DFT results

Compound  Symmetry  Case  Theory  Remark  Result  experiment
Ca4O5Sn  P-3m1, #164  -  r²SCAN  -  magnetization M 0.0 Bohr magnetons per atom  -
CoScZrO5  Pbam  -  r2SCAN+U  -  cell volume per atom 10 A^3/atom  -
B2Mn3Y  P6/mmm, #191  (21-31) facet  r²SCAN  -  surface formation energy 2.1 J/m2  -
Mn3S4  P-1, #2  -  r2SCAN+rVV10  -  cell volume per atom 18 A^3/atom  -
C2CuNi2  P-3m1, #164  -  r²SCAN  -  crystal density 6.29 g/cc; ΔE vs. competing phases 111 meV/atom; cohesive energy E_c 5.57 eV/atom; total density of states (TDOS) at E_F 0.56 per eV per atom  -
As2BaHg2O8  P2_1/c, #14  (210) facet  r²SCAN  perhaps lowered by a distortion  surface formation energy 0.4 J/m2  -
ScNbMn4  R3m  (10-17) surface  r2SCAN+rVV10  -  surface formation energy 2.2 J/m2  -
As2Mn3Pt  I-42d, #122  -  r²SCAN  -  K_0 89 GPa  -
CrGa3Te6  P-31m, #162  -  r2SCAN+rVV10  the magnetic order is undecided  maximum local moment m_max 3.19 Bohr magnetons; μ_0M_s 0.00 T; magnetic energy difference ΔE = E_other − E_FM (lowest-energy other order) 0.0 meV per magnetic atom  -
SiTe2  Cmmm  no spin  r2SCAN+rVV10  -  crystal density 4.80 g/cc; cohesive energy E_c 3.31 eV/atom; total density of states (TDOS) at E_F 0.111 per eV per atom  SiTe2 (phase not stated): density = 4.39 g/cm³
AuBiCs2  P4_2/m, #84  (001) facet  r²SCAN  -  surface formation energy 0.1 J/m2  -
F6LaMn  P2_1/m, #11  -  r2SCAN+U  -  enthalpy of formation -3.6 eV/atom  -